Ru4ScZr3 (R-3m), point defect Mg_Sc, 1-in-4 replacement; HSE06; near-Fermi-level density of states (DOS, window half-width ≈ 0.4 eV) 0.252 states/eV per atom
Ba3PtSr2 (Immm); SevenNet-l3i5 (machine-learned potential); enthalpy of formation -0.33 eV per atom
Si3Y5 (P63/mcm), point defect Lu_Y (15-fold site), 1-in-20 replacement; HSE06; substitution energy 0.13 eV
ordered BaRuAs0.5P0.5 (Imma); HSE06; V/N 28.0 Å3/atom
Co5Ir4, thin (110)-oriented layer, film thickness ~11 Å, {100}-oriented with respect to the parent cubic axes; PBEsol; a-axis lattice constant 3.612 Å; lattice parameter b 10.96 Å; mean NN distance 2.494 Å; thickness excluding van der Waals radii 9.079 Å
AuCaSnY (F-43m); LDA (remark: doubtful: it includes the strain energy of another functional's geometry); enthalpy of formation -0.79 eV per atom
ordered CuAlS0.5Se1.5 (C2), point defect Co_Cu, with 8.33% cobalt; HSE06; a-axis lattice constant 12.18 Å; lattice parameter b 5.579 Å; cell length c 5.556 Å; average distance from the impurity site to the 4 nearest atoms 2.430 Å; volume change per atom 0.058 %
barium fluorotitanate(11-20) surface (R-3m), film thickness 14.8 Å; PBEsol; electron affinity 4.55 eV
trirutile O6V2W(001) surface, film thickness 4.3 Å; PET-OMat-S (machine-learned potential); specific surface energy 1.52 J m-2
Ag2CdSe4Sn (Pm), neutral point defect Sn_Cd, 32-atom cell, chemical potentials of the pure elements; r2SCAN; E_form 0.28 eV
ordered ZnTe0.2S0.4Se0.4 (P1); PET-MAD-S 1.6 (machine-learned potential); compression modulus 62 GPa
Al5Co2 (P63/mmc), point defect Ge_Al (next to 10 Al and 3 Co), 1-in-20 replacement; LDA; near-Fermi-level density of states (DOS, window half-width ≈ 0.4 eV) 0.292 states/eV per atom
Ca2In8Sn (Cmmm), Sc substituting for Ca, 1 in 6; r2SCAN; near-Fermi-level density of states (DOS, window half-width ≈ 0.4 eV) 0.465 states/eV per atom
MgRhRuSi(110) surface (F-43m), film thickness 12.6 Å; r2SCAN; mean NN distance 2.519 Å; distance between the top and bottom atomic planes of the slab 11.33 Å; minimum distance between any two atoms 2.447 Å
CuGeZr (I4/mmm), point defect Ga_Ge, with 25% gallium; HSE06; near-Fermi-level density of states (DOS, window half-width ≈ 0.4 eV) 0.342 states/eV per atom
C4Ta3Ti(11-20) surface (R-3m), film thickness 6.2 Å; HSE06; near-Fermi-level density of states (DOS, window half-width ≈ 0.2 eV) 0.338 states/eV per atom
diniobium trioxide(10-11) surface (R-3), film thickness 12.5 Å; HSE06; mean NN distance 1.988 Å; distance between the top and bottom atomic planes of the slab 11.38 Å; minimum distance between any two atoms 1.863 Å
Ta2Te3, neutral Ta vacancy (11-fold site) in a sheet, 30-atom cell; r2SCAN; near-Fermi-level density of states (DOS, window half-width ≈ 0.4 eV) 0.377 states/eV per atom
AlCuPt2 (P4/mmm), point defect Zn_Pt, 1-in-16 replacement; r2SCAN; a-axis lattice constant 3.938 Å; cell length c 3.546 Å; average distance from the impurity site to the 12 nearest atoms 2.690 Å; volume change per atom -0.036 %
ordered Cs0.5Rb0.5BrF(100) surface (I4mm), film thickness 6.2 Å; HSEsol+SOC; IP 5.33 eV
RhIn2 (P4/mmm), Pd substituting for Rh, 1 in 8; vdW-DF3-opt2; near-Fermi-level density of states (DOS, window half-width ≈ 0.4 eV) 0.504 states/eV per atom
bismuth orthoniobate(010) surface (C2/c), film thickness 11.2 Å; HSE06; specific surface energy 0.76 J m-2
As2BaMnO8 (C2/m); PBEsol+U (remark: not the ground state); net magnetization 0.25 μB per atom
AuCl2K(100) surface (C2/m), film thickness 12.2 Å; GAM; computed minimum direct band gap 3.592 eV
CuAlCl4 (I-4), Zn substituting for Al, 1 in 5; r2SCAN; total magnetization of the cell 1 μB; highest spin magnetic moment among all atomic sites 0.189 μB
SSe2Sr6Te3 (Cm); LDA (remark: doubtful: it includes the strain energy of another functional's geometry); enthalpy of formation -2.05 eV per atom
ZrTi3Nb3, (001) film, about 15 Å thick (on the ordered crystal's own axes), with Ta for the outermost Zr; optB88-vdW; near-Fermi-level density of states (DOS, window half-width ≈ 0.2 eV) 1.396 states/eV per atom
indium gallium zinc oxide (R3m), point defect Br_O (next to 3 Ga), 1-in-28 replacement; HSE06 (remark: doubtful: it includes the strain energy of another functional's geometry); substitution energy 6.34 eV
BiCuSr(11-20) surface (P63/mmc), film thickness 4.6 Å; r2SCAN; mean NN distance 2.739 Å; distance between the top and bottom atomic planes of the slab 2.721 Å; minimum distance between any two atoms 2.590 Å
B2Rh3Y (P6/mmm), point defect N_B, 1-in-12 replacement; r2SCAN; near-Fermi-level density of states (DOS, window half-width ≈ 0.4 eV) 0.355 states/eV per atom
ordered Hf0.75Ti0.25P (P3m1); r2SCAN-L (remark: doubtful: it includes the strain energy of another functional's geometry); enthalpy of formation -1.32 eV per atom
CaMgP2Se3Te3 (P1); HSE06+D3; mean shortest distance from Te to any other atom 2.428 Å